Computed values

| compound | system | functional | remark | electron trapping cross-section at room temperature, direct multiphonon mechanism, trap charge 0 before capture [cm²] |
|---|---|---|---|---|
| 4H-silicon carbide | osmium atom occupying a silicon lattice site (Os(Si)), at a hexagonal (h) Si lattice site, total spin moment 0 μB in the 0 charge state and 1 μB in the -1 charge state | HISS + one-dimensional multiphonon theory with HSE06 coupling | such values missed their lab check badly, and real capture can be far faster | 4.9e-15 |